formula  space group  system  method  remark  result  experimental value
Nb4TaN5  C2/m  -  DFT-r2SCAN  -  shortest distance from Nb to its first shell of neighbours 2.176 Å; longest distance from Nb to its first shell of neighbours 2.407 Å  -
HfSe2  P42/nmc  at 2 GPa  MACE-MPA-0 (machine-learned potential)  -  volume 23.3 Å³/atom  -
Cr4Cd3O6F6  I-43m  -  PBE+U  -  lattice constant a 8.857 Å  -
CuCa2  Pnma  +3.6% uniaxial strain parallel to [100]  DFT-PBEsol  -  density of states within about 0.4 eV of the Fermi level 0.787 states/eV per atom; energy relative to the unstrained cell 2.877 meV/atom  -
GeSSe  P3m1  -  MACE-MPA-0+D3(BJ) (machine-learned potential)  -  elastic constant C44 6.93 GPa  -
AlGaMgSe4  I-4  4 GPa  DFT-r2SCAN  -  static dielectric constant 8.0  -
dimanganese antimonide  P4/nmm  alternating spin-up and spin-down (100) planes  LAK  doubtful: it includes the strain energy of another functional's geometry  energy relative to the ferromagnetic start 461.6 meV per Mn atom  -
Ni2PdPtGe4  Pm  -  DFT-PBE  -  shortest distance from Ni to its first shell of neighbours 2.451 Å; longest distance from Ni to its first shell of neighbours 2.941 Å  -
SnSiC2  P-4m2  under biaxial strain of +1% in the (100) plane  DFT-PBEsol  without LO-TO splitting  highest zone-center phonon frequency 694 cm-1  -
cadmium oxide  Fm-3m  -  MACE-MPA-0 (machine-learned potential)  -  bulk modulus 123 GPa  bulk modulus = 148 GPa (monteponite, 298 K, isothermal, K' fixed at 4)
δ-Pd2Al3  P-3m1  -3% biaxial strain in the (11-20) plane  DFT-PBEsol  -  volume 15.2 Å³/atom  -
W3MoO12  I4mm  at 12 GPa  DFT-PBEsol  -  lattice constant a 7.409 Å; lattice constant c 7.660 Å; density 6.630 g/cm³; mean distance to the nearest neighbour 1.810 Å; shortest distance from Mo to its first shell of neighbours 1.730 Å; longest distance from Mo to its first shell of neighbours 1.863 Å  -